Computed values

Within rev-vdW-DF2, COOH adsorbed on the Ir(111) surface with 1.9 preadsorbed EtCp ligands per nm² (lateral cell area: 1.61 nm²) (remark: this method missed its lab check on clean surfaces; the clean surface's cell may differ in width) is found to have a shift in adsorption energy vs. the clean surface (positive if weaker) of 0.03 eV. Interstitial Br in IrSi (Pnma) (most stable site, Br takes a site of Si and pushes that atom out, Br next to 6 Ir and 3 Si, host Si displaced off the lattice sites) was studied in DFT (r2SCAN) (remark: rough, from a coarse k-mesh), where its defect relaxation volume equals 23.8 Å³. Within DFT (r2SCAN), an O atom (bonded to 4 In at 2.08 to 2.47 Å) in a-InZnO (In:Zn = 5:1) (undefected host, quenched structure no. 6) (remark: such values missed their lab check; a learned potential made the glass) is found to have a ¹⁷O NMR quadrupolar coupling parameter C_Q of -3.34 MHz and an asymmetry ηQ of the quadrupole coupling tensor of 0.51. O3 adsorbed on Rh(211) precovered with 2.8 CH2CHCH2 per nm² (1.07 nm² cell) was studied in r²SCAN+rVV10//rev-vdW-DF2 (remark: the same calculation in rev-vdW-DF2 missed its lab check on clean surfaces; an adsorbed state may be short-lived; it may split as it lands; the slab's lower magnetic state isn't used), where its energy of adsorption (negative = exothermic) equals -3.12 eV and its shift in adsorption energy vs. the clean surface (positive if weaker) equals 0.25 eV. A surface Hf atom (bonded to 5 O, and to O of the adsorbate; 0.8 Å below the adsorbate-free surface's top heavy atom) beside intact adsorbed H2O on bare monoclinic HfO2(001) (coverage 0.95 per nm²) was studied in r²SCAN+rVV10 (remark: the surface is metastable, as it has a lower form; at best metastable, as a reacted form is lower), where its shortest Hf–O bond length equals 1.99 Å, its largest bonded Hf–O distance equals 2.32 Å and its length of the Hf-O bond to the adsorbed species equals 2.30 Å. Within G0W0@ωB97X-D3(BJ)//ωB97X-D3(BJ), gaseous HfClBr2 (name: dibromochlorohafnium) (remark: not checked against measurements) is found to have an ionisation energy of occupied level 1, counted from the highest, degenerate levels grouped of 7.9 eV, an ionisation energy of occupied level 2, counted from the highest, degenerate levels grouped of 11.2 eV, an ionisation energy of occupied level 3, counted from the highest, degenerate levels grouped of 11.6 eV, an ionisation energy of occupied level 4, counted from the highest, degenerate levels grouped of 12.1 eV, an ionisation energy of occupied level 5, counted from the highest, degenerate levels grouped of 12.6 eV and an ionisation energy of occupied level 6, counted from the highest, degenerate levels grouped of 12.7 eV. An In atom (bonded to 6 O; 2.97 Å from the defect) at interstitial H (charge +1; as a hydroxyl; nearest metals Zn at 2.4 Å, Ga at 2.4 Å, In at 2.4 Å, In at 2.5 Å and Zn at 2.6 Å) in amorphous In-Ga-Zn-O (In:Ga:Zn = 5:1:3) was studied in HSE06 on r²SCAN geometries (remark: such values missed their lab check, which had only other elements; a learned potential made the glass), where its indium-115 quadrupolar coupling C_Q equals -164 MHz. the product complex of the gas-phase abstraction Ru(cod)(CO)3 + NH2 → Ru(cyclo[CH2CH2CHCHCH2CHCHCH])(CO)3 + NH3 (doublet; cod: 1,5-cyclooctadiene) was studied in ωB97X-D3(BJ), where its C–H distance (bond broken in the reaction) equals 2.76 Å, its C–H Mayer BO (bond cleaved in the reaction) equals 0.00, its r(N–H) for the bond made in the reaction equals 1.02 Å and its Mayer bond order of the N–H bond formed in the reaction equals 0.98.